DFT results

Crystal	Space group	Case	Functional	Remark	Result
GaPSe4	P-42c	at 1 GPa	HSEsol+SOC	-	computed min. direct gap 2.357 eV
Al3 Cu2 Ti1	#123	-	OFR2	-	density of states N(E) averaged over approximately EF ± 0.2 eV 0.373 states/eV per atom
GeSiO4	I41md	-2% uniaxial strain along [110]	rigid-ion Morse (force field)	-	V/N 8.8 Å³ per atom
Zr3VRu4	Im-3m	-	SevenNet-0 (machine-learned potential)	-	V/N 16.8 Å³ per atom
ordered Hg₀.₅Zn₀.₅Se	#26	-	HLE17	-	conduction-band effective mass 0.09 mₑ
Ti2W2GeSi	P4mm	-	LAK	doubtful: it includes the strain energy of another functional's geometry	E_form -0.31 eV/atom
RbCoSe2	I-4m2	-	r2SCAN	without LO-TO splitting	maximum zone-center phonon frequency (no LO-TO splitting) 301 cm^-1
Cd1 Lu1 Zn1 Zr1	#139	-	PET-MAD-S 1.6 (machine-learned potential)	-	E_form -0.21 eV/atom